Computed values

According to scalar-relativistic ωB97M-V, a neutral Rh atom interacting with a neutral Hg atom in vacuum (lowest electronic state found, relative to the separate atoms) (remark: not checked against measurements) has a two-body interaction energy at 2.6 Å separation of -0.759 eV. At the scalar-relativistic Hartree-Fock level, a neutral Cl atom interacting with a neutral Sr atom in vacuum (lowest electronic state found, relative to the separate atoms) (remark: not checked against measurements) shows a two-body interaction energy at 1.1 Å separation of 91.01 eV, a two-body interaction energy at 1.2 Å separation of 63.01 eV, a two-body interaction energy at 1.3 Å separation of 44.17 eV, a two-body interaction energy at 1.4 Å separation of 31.13 eV, a two-body interaction energy at 1.5 Å separation of 21.42 eV and a two-body interaction energy at 1.6 Å separation of 14.20 eV.